Simulation summary

Crystal	Space group	Case	Functional	Remark	Ionization energy [eV]
SrYAgSe3	P2_1/m, monoclinic	(001) slab, 8.9 Å film	PBEsol	-	5.12
CaMgP2Se6	-	neutral Mg-on-Se antisite in a sheet, 30-atom cell	HISS	doubtful	6.30
In2Ga2N3As	P3m1	(11-20) surface, 7.1 Å film	PBEsol	-	5.01
potassium manganese trichloride	P4/mbm, tetragonal	(100) slab, 10.3 Å film	TPSS	not the ground state	5.49
LaCu2F6	C2/m, monoclinic	(110) slab, 7.4 Å film	HISS	doubtful: this k-mesh is coarse for a metal	5.82
Cs2TeCl4Br2	I4/mmm	(100) surface, 15.1 Å film	BLYP	-	6.11
In2AlNAs2	P3m1, trigonal	(11-20) slab, 5.9 Å film	r2SCAN+D3(BJ)-ATM	-	5.12
CsAuTe	-	(001) film, about 14 Å thick, with Na for the outermost Cs	PBEsol	-	4.47
InAl2Sb3	Cc, monoclinic	(010) slab, 20.0 Å film	HLE17	-	5.84
ilmenite zinc tin trioxide	-	(10-11) slab, 13.1 Å film	r2SCAN	-	7.02
Cd2HgS3	Cmc21	(010) surface, 10.8 Å film	vdW-DF2	-	6.00
ordered Hg0.25Zn0.75S	P3m1, trigonal	(11-20) slab, 5.8 Å film	HISS	-	7.03